First-principles data

r2SCAN run on SrBe13 [Fm-3c] finished: mean Bader effective charge Q_B of Sr = 1.25 e, mean Bader effective charge Q_B of Be = -0.10 e
r²SCAN+rVV10 run on Ba3GeSe4 [Pm] finished: mean Bader effective charge Q_B of Ba = 1.43 e, mean Bader effective charge Q_B of Ge = 0.61 e, mean Bader effective charge Q_B of Se = -1.23 e
r2SCAN run on Y2Si(PO4)2(P2O7) [P2_12_12, no. 18] finished: mean Bader effective charge Q_B of Y = 2.38 e, mean Bader effective charge Q_B of Si = 3.36 e, mean Bader effective charge Q_B of P = 3.91 e, mean Bader effective charge Q_B of O = -1.58 e
r²SCAN+rVV10 run on Fr2RbAsI6 [Fm-3m, no. 225] finished: mean Bader effective charge Q_B of Fr = 0.87 e, mean Bader effective charge Q_B of Rb = 0.79 e, mean Bader effective charge Q_B of As = 0.72 e, mean Bader effective charge Q_B of I = -0.54 e
r²SCAN+rVV10 run on NbPS6 [I41/acd] finished: mean Bader effective charge Q_B of Nb = 1.96 e, mean Bader effective charge Q_B of P = 1.65 e, mean Bader effective charge Q_B of S = -0.60 e
r2SCAN run on Ta3V3Rh2 [Pmm2, no. 25] finished: mean Bader effective charge Q_B of Ta = 0.58 e, mean Bader effective charge Q_B of V = 0.70 e, mean Bader effective charge Q_B of Rh = -1.92 e
r2SCAN run on Sr5In6 [P-6m2, no. 187] finished: mean Bader effective charge Q_B of Sr = 1.26 e, mean Bader effective charge Q_B of In = -1.05 e
r²SCAN+rVV10 run on NaLiAg2Cl4 [Pmn2_1, no. 31] finished: mean Bader effective charge Q_B of Na = 0.88 e, mean Bader effective charge Q_B of Li = 0.92 e, mean Bader effective charge Q_B of Ag = 0.60 e, mean Bader effective charge Q_B of Cl = -0.75 e
r2SCAN run on Ti2Mn2Sn [Cmmm, no. 65] finished: mean Bader effective charge Q_B of Ti = 1.09 e, mean Bader effective charge Q_B of Mn = -0.66 e, mean Bader effective charge Q_B of Sn = -0.87 e
r2SCAN run on Ca10(O2)(PO4)6 [P-3] finished: mean Bader effective charge Q_B of Ca = 1.65 e, mean Bader effective charge Q_B of P = 3.87 e, mean Bader effective charge Q_B of O = -1.53 e
r2SCAN run on Sc2NbN3 [Pnma, no. 62] finished: mean Bader effective charge Q_B of Sc = 1.81 e, mean Bader effective charge Q_B of Nb = 1.96 e, mean Bader effective charge Q_B of N = -1.86 e
r2SCAN run on KNaPtF6 [P312, no. 149] finished: mean Bader effective charge Q_B of K = 0.93 e, mean Bader effective charge Q_B of Na = 0.91 e, mean Bader effective charge Q_B of Pt = 2.02 e, mean Bader effective charge Q_B of F = -0.64 e
r2SCAN run on CaTiRuO6 [P-3, no. 147] finished: mean Bader effective charge Q_B of Ca = 1.67 e, mean Bader effective charge Q_B of Ti = 2.32 e, mean Bader effective charge Q_B of Ru = 2.26 e, mean Bader effective charge Q_B of O = -1.04 e
r²SCAN+rVV10 run on C24H26N2O14Zn2 [P-1, no. 2] finished: mean Bader effective charge Q_B of N = -1.35 e, mean Bader effective charge Q_B of H = 0.26 e, mean Bader effective charge Q_B of Zn = 1.35 e, mean Bader effective charge Q_B of C = 0.45 e, mean Bader effective charge Q_B of O = -1.25 e
r2SCAN run on MnFe5Pt6 [Cmmm, no. 65] finished: mean Bader effective charge Q_B of Mn = 0.98 e, mean Bader effective charge Q_B of Fe = 0.79 e, mean Bader effective charge Q_B of Pt = -0.82 e
r2SCAN run on Nb6Cr5Al [Immm, no. 71] finished: mean Bader effective charge Q_B of Nb = 0.32 e, mean Bader effective charge Q_B of Cr = -0.36 e, mean Bader effective charge Q_B of Al = -0.13 e
r²SCAN+U run on nickel tantalate [P321, no. 150] finished: mean Bader effective charge Q_B of Ni = 1.37 e, mean Bader effective charge Q_B of Ta = 3.05 e, mean Bader effective charge Q_B of O = -1.25 e
r2SCAN run on LaPt2GaAl [P4/nmm, no. 129] finished: mean Bader effective charge Q_B of La = 1.65 e, mean Bader effective charge Q_B of Pt = -1.93 e, mean Bader effective charge Q_B of Ga = 0.41 e, mean Bader effective charge Q_B of Al = 1.80 e
r²SCAN+U run on MgMn2Sb4O12 [P1, no. 1] finished: mean Bader effective charge Q_B of Mg = 1.76 e, mean Bader effective charge Q_B of Mn = 1.57 e, mean Bader effective charge Q_B of Sb = 2.75 e, mean Bader effective charge Q_B of O = -1.32 e
r2SCAN run on La8Ir3Au3N [R-3m, no. 166] finished: mean Bader effective charge Q_B of La = 1.46 e, mean Bader effective charge Q_B of Ir = -1.92 e, mean Bader effective charge Q_B of Au = -1.38 e, mean Bader effective charge Q_B of N = -1.80 e
r2SCAN run on Li2SrBe4O6 [P4/ncc, no. 130] finished: mean Bader effective charge Q_B of Li = 0.89 e, mean Bader effective charge Q_B of Sr = 1.61 e, mean Bader effective charge Q_B of Be = 1.75 e, mean Bader effective charge Q_B of O = -1.73 e
r²SCAN+rVV10 run on Gd2ZnSb4 [P-4m2, no. 115] finished: mean Bader effective charge Q_B of Gd = 1.55 e, mean Bader effective charge Q_B of Zn = 0.05 e, mean Bader effective charge Q_B of Sb = -0.79 e
r2SCAN run on Li8Ta2O9 [P-1, no. 2] finished: mean Bader effective charge Q_B of Li = 0.90 e, mean Bader effective charge Q_B of Ta = 2.96 e, mean Bader effective charge Q_B of O = -1.45 e
r2SCAN run on La2Al3Si4 [Cmce] finished: mean Bader effective charge Q_B of La = 1.39 e, mean Bader effective charge Q_B of Al = 1.49 e, mean Bader effective charge Q_B of Si = -1.81 e
r²SCAN+rVV10 run on FrZnBi [P-6m2] finished: mean Bader effective charge Q_B of Fr = 0.70 e, mean Bader effective charge Q_B of Zn = 0.12 e, mean Bader effective charge Q_B of Bi = -0.82 e
r2SCAN run on Pd5AuIn6 [Cmmm, no. 65] finished: mean Bader effective charge Q_B of Pd = -0.60 e, mean Bader effective charge Q_B of Au = -0.83 e, mean Bader effective charge Q_B of In = 0.64 e
r²SCAN+U run on SrFeIrO5 [P-1, no. 2] finished: mean Bader effective charge Q_B of Sr = 1.65 e, mean Bader effective charge Q_B of Fe = 1.79 e, mean Bader effective charge Q_B of Ir = 2.11 e, mean Bader effective charge Q_B of O = -1.11 e
r²SCAN+U run on Co3OF5 [P2_1, no. 4] finished: mean Bader effective charge Q_B of Co = 1.63 e, mean Bader effective charge Q_B of O = -1.04 e, mean Bader effective charge Q_B of F = -0.77 e
r²SCAN+rVV10 run on Ra(H2S)(SH)2 [Pmc21] finished: mean Bader effective charge Q_B of Ra = 1.57 e, mean Bader effective charge Q_B of H = 0.04 e, mean Bader effective charge Q_B of S = -0.58 e
r²SCAN+rVV10 run on C7H10NO6P [P-1, no. 2] finished: mean Bader effective charge Q_B of C = 0.27 e, mean Bader effective charge Q_B of H = 0.39 e, mean Bader effective charge Q_B of P = 3.87 e, mean Bader effective charge Q_B of O = -1.41 e, mean Bader effective charge Q_B of N = -1.20 e
r2SCAN run on Mg2Pt6B [P4/mmm, no. 123] finished: mean Bader effective charge Q_B of Mg = 1.67 e, mean Bader effective charge Q_B of Pt = -0.62 e, mean Bader effective charge Q_B of B = 0.41 e
r2SCAN run on AcRuOsSi2 [I-4m2] finished: mean Bader effective charge Q_B of Ac = 1.75 e, mean Bader effective charge Q_B of Ru = -0.94 e, mean Bader effective charge Q_B of Os = -1.60 e, mean Bader effective charge Q_B of Si = 0.39 e